First-principles data

Within r2SCAN+rVV10, PbThI6 (P-31c) (at a temperature of 300 K) is found to have a frequency at 50% cumulative lattice thermal conductivity of 17 cm^-1 and a frequency at 90% cumulative lattice thermal conductivity of 106 cm^-1. ZnPtF6 (R-3) (at a temperature of 300 K) was studied in r2SCAN, where its median MFP of heat-carrying phonons equals 23 nm, its median group velocity of heat-carrying phonons equals 2.5 km s⁻¹ and its median lifetime of heat-carrying phonons equals 9.3 ps. Mg2Ga (P-62c) was studied in r2SCAN, where its resistivity ρ at 300 K equals 31.0 μΩ-cm. gallium arsenate (I4_1md) (at a temperature of 300 K) was studied in r2SCAN, where its frequency at 50% cumulative lattice thermal conductivity equals 104 cm^-1 and its frequency at 90% cumulative lattice thermal conductivity equals 251 cm^-1. Within r2SCAN, BaSi7P10 (P1) is found to have a phonon-induced slope of E_g(T) at 300 K without thermal expansion of -0.37 meV/K, a constant-volume zero-point band-gap renormalisation of -89 meV and an electron-phonon renormalization of the band gap at 300 K (fixed lattice) of -160 meV. The O 1s core level of BaNb4O6 (P4/mmm) (reference: IrO2, in space group 136) was studied in r2SCAN, where its binding energy relative to the Fermi level equals 530.78 eV, its XPS binding energy shift equals 0.78 eV, its initial-state component of the XPS chemical shift equals 0.16 eV and its screening correction to the initial-state core-level shift equals 0.62 eV. Within r2SCAN, Ba2TbSbO6 (Fm-3m) (remark: has imaginary modes) is found to have a phonon ω_min (imaginary modes negative) of -29 cm^-1 and a high-frequency edge of the phonon DOS of 764 cm^-1. Within r2SCAN+rVV10 and r2SCAN, ZnIn2Se3S (P1) is found to have a maximum e_33 over all directions of 0.29 C/m2, a maximum longitudinal piezoelectric strain coefficient of 5.3 pC/N, a largest shear piezoelectric modulus d of 9.1 pC/N, an unsigned hydrostatic piezo coefficient d_h of 0.2 pC/N, a largest longitudinal piezoelectric voltage constant of 58.5 mV m/N and a highest thickness coupling coefficient k_t² of 1.2 %. RbNa2BO3 (Pmmn) was studied in r2SCAN, where its static dielectric constant equals 6.5. Within HSE06 + spin-orbit coupling, electrons in In3AsSe3 (Cm) is found to have a S at carrier concentration 1e+18 cm⁻³ and T = 300 K of -225 uV/K, a S at carrier concentration 1e+19 cm⁻³ and T = 300 K of -76 uV/K and a S at carrier concentration 1e+20 cm⁻³ and T = 300 K of -22 uV/K. Within r2SCAN, monoclinic aluminum niobate is found to have a Frohlich mass (hole) of 4.2 m0 and a Fröhlich effective mass for electrons of 2.1 m0. Conduction-band electrons in Y3SbO3 (C2/m) was studied in HSE06 + spin-orbit coupling, where its S at carrier concentration 1e+18 cm⁻³ and T = 900 K equals 429 uV/K, its S at carrier concentration 1e+19 cm⁻³ and T = 900 K equals -408 uV/K, its S at carrier concentration 1e+20 cm⁻³ and T = 900 K equals -378 uV/K and its S at carrier concentration 1e+21 cm⁻³ and T = 900 K equals -176 uV/K. Within r2SCAN, ordered Cd0.2Zn0.8S (P3m1) (remark: signs depend on the cell's orientation) is found to have a frequency-doubling coefficient d33 of 12.7 pm/V, a frequency-doubling coefficient d31 of -4.96 pm/V and a frequency-doubling coefficient d22 of -0.95 pm/V. Within r2SCAN, silver tantalate (R-3c) (remark: has imaginary modes) is found to have an electronic part of the relative permittivity (ε_el) of 5.94, a real part of the refractive index of 2.44, a birefringence δ of 0.003, a sub-gap reflectivity R of 0.175, an electronic polarisability of 8.99 Å³ per formula unit and a frequency of the highest polar LO mode of 769 cm^-1. Conduction-band electrons in Mg14CdZnO16 (Pmmm) was studied in HSE06 + spin-orbit coupling, where its largest ratio of power factor to scattering time at 300 K equals 2.4 ×10¹⁰ W/(m K² s), its largest ratio of power factor to scattering time at 600 K equals 6.8 ×10¹⁰ W/(m K² s) and its largest ratio of power factor to scattering time at 900 K equals 12 ×10¹⁰ W/(m K² s). Bi14O16(SeO4)5 (C2) was studied in r2SCAN (remark: signs depend on the cell's orientation), where its Pockels tensor component r32 (electronic part) equals 0.19 pm/V, its Pockels tensor component r43 (electronic part) equals 0.18 pm/V, its Pockels tensor component r22 (electronic part) equals 0.16 pm/V, its Pockels tensor component r41 (electronic part) equals 0.10 pm/V, its Pockels tensor component r52 (electronic part) equals 0.10 pm/V and its Pockels tensor component r61 (electronic part) equals 0.01 pm/V. ordered BeTe0.5Se0.5 (I-42d) was studied in r2SCAN, where its main Raman peak position equals 472 cm^-1, its percentage contribution of the strongest mode to the total integrated Raman intensity equals 35, its scattering efficiency of the most intense Raman band equals 290 ×10⁻⁹ per cm per sr, its summed Raman efficiency ΣS_i (all peaks) equals 840 ×10⁻⁹ per cm per sr and its isotropic average of the electronic dielectric tensor equals 6.32. TlVO2(SO4)·3H2O (P2_1) was studied in HSE06, where its electronic part of the relative permittivity (ε_el) equals 2.87, its real part of the refractive index equals 1.69, its birefringence δ equals 0.043, its sub-gap reflectivity R equals 0.066 and its electronic polarisability equals 17.8 Å³ per formula unit. Within r2SCAN, DyRu2Ge2 (I4/mmm) is found to have a per-axis rms displacement of Dy atoms from equilibrium at 298 K of 0.091 angstrom, a per-axis rms displacement of Ru atoms from equilibrium at 298 K of 0.067 angstrom and a per-axis rms displacement of Ge atoms from equilibrium at 298 K of 0.070 angstrom. SrVO3Cl (Pnma) was studied in r2SCAN, where its phonon contribution to the Helmholtz free energy (T = 50 K) equals 61 meV/atom, its phonon contribution to the Helmholtz free energy (T = 100 K) equals 58 meV/atom, its phonon contribution to the Helmholtz free energy (T = 200 K) equals 45 meV/atom, its phonon contribution to the Helmholtz free energy (T = 298 K) equals 24 meV/atom, its phonon contribution to the Helmholtz free energy (T = 600 K) equals -77 meV/atom and its phonon contribution to the Helmholtz free energy (T = 1000 K) equals -267 meV/atom. Ba6PdS5 (C2/m) was studied in r2SCAN+rVV10, where its high-frequency edge of the phonon DOS equals 246 cm^-1, its highest Γ-point LO phonon wavenumber equals 246 cm^-1, its arithmetic mean of the phonon frequencies equals 122 cm^-1, its Debye characteristic temperature from the first moment of the phonon spectrum equals 233 K, its largest phonon band gap equals 23 cm^-1 and its energy of zero-point lattice vibrations equals 22.6 meV/atom. Within HSE06 + spin-orbit coupling, holes in scheelite LuNbO4 (I41/a) is found to have a S at carrier concentration 1e+18 cm⁻³ and T = 900 K of 848 uV/K, a S at carrier concentration 1e+19 cm⁻³ and T = 900 K of 650 uV/K, a S at carrier concentration 1e+20 cm⁻³ and T = 900 K of 452 uV/K and a S at carrier concentration 1e+21 cm⁻³ and T = 900 K of 254 uV/K. Within r2SCAN + spin-orbit coupling, electrons in Bi3SbTe6 (R-3m) (remark: The undoped crystal's own electrons and holes change the coefficient by 10 μV/K or more up to 10¹⁹ per cm³ at 300 K, up to 10¹⁹ at 600 K and up to 10²⁰ at 900 K, and the second set's often at heavier doping and lower temperature too. Those values, of which some even have their sign reversed, hang on the gap, and on giving electrons and holes the same relaxation time. r2SCAN usually makes a gap too narrow. HSE06 gives these bands a gap of 0.12 eV) is found to have a maximum S²σ/τ at 600 K for abs(S) ≥ 100 μV/K of 10 ×10¹⁰ W/(m K² s) and a maximum S²σ/τ at 900 K for abs(S) ≥ 100 μV/K of 14 ×10¹⁰ W/(m K² s). Valence-band holes in ZnIn2Se2S2 (P1) was studied in HSE06 + spin-orbit coupling, where its largest ratio of power factor to scattering time at 300 K equals 8.1 ×10¹⁰ W/(m K² s), its largest ratio of power factor to scattering time at 600 K equals 28 ×10¹⁰ W/(m K² s) and its largest ratio of power factor to scattering time at 900 K equals 50 ×10¹⁰ W/(m K² s). Within r2SCAN+rVV10, CuCdAlTe3 (Cm) is found to have an avg. on-site spring constant k of Cu of 66 N/m, an avg. on-site spring constant k of Cd of 80 N/m, an avg. on-site spring constant k of Al of 130 N/m and an avg. on-site spring constant k of Te of 124 N/m. Within r2SCAN, Y3RuO7 (Amm2) is found to have a square root of the a-axis mean-square displacement of Y at 298 K of 0.066 angstrom, a root-mean-square displacement of yttrium atoms along b at 298 K of 0.070 angstrom, a root-mean-square displacement of yttrium along the c axis at 298 K of 0.091 angstrom, a square root of the a-axis mean-square displacement of Ru at 298 K of 0.050 angstrom, a root-mean-square displacement of ruthenium atoms along b at 298 K of 0.053 angstrom and a root-mean-square displacement of ruthenium along the c axis at 298 K of 0.071 angstrom. Within HSE06, Ruddlesden-Popper Sr3Fe2O6 (I4/mmm) is found to have an electronic part of the relative permittivity (ε_el) of 4.21, a real part of the refractive index of 2.05, a birefringence δ of 0.154, a sub-gap reflectivity R of 0.119 and an electronic polarisability of 18.8 Å³ per formula unit. Conduction-band electrons in chalcopyrite CuBS2 was studied in PBEsol on HSE06 bands + spin-orbit coupling, where its total density-of-states effective mass at 300 K equals 0.43 m0, its effective density of states (300 K) equals 0.70 ×10¹⁹ per cm³, its modeled Seebeck coefficient at a carrier concentration of 1 × 10¹⁸ cm⁻³ and 300 K equals -340 uV/K, its modeled (S²σ)_max at 300 K equals 26 μW/(cm K²), its electronic part of the relative permittivity (ε_el) equals 7.30 and its static dielectric constant ε_0 equals 8.5. Within r2SCAN+rVV10 and r2SCAN, AgC2O2 (P2_1/c) is found to have a ν of the strongest IR band of 1481 cm^-1, an integrated molar absorption coefficient of the strongest IR band of 1895 km/mol, a total integrated IR intensity of 4309 km/mol and a frequency of the highest polar LO mode of 1622 cm^-1. Within r2SCAN, NaNbO2F2 (P21/c) (at 300 K) is found to have a lattice contribution to the thermal conductivity parallel to a of 1.3 W/mK, a lattice thermal conductivity along the b axis of 2.4 W/mK and a lattice thermal conductivity κ_l in the c direction of 2.9 W/mK. Within r2SCAN+U and HSE06, CrTiMoO6 (P4_2nm) is found to have a maximum e_33 over all directions of 1.49 C/m2, a maximum longitudinal piezoelectric strain coefficient of 3.6 pC/N, a largest shear piezoelectric modulus d of 6.1 pC/N, an unsigned hydrostatic piezo coefficient d_h of 3.2 pC/N, a largest longitudinal piezoelectric voltage constant of 9.1 mV m/N and a highest thickness coupling coefficient k_t² of 1.3 %. Within r2SCAN, LaCu2ScO2Se2 (P4mm) is found to have a static dielectric constant of 38.2.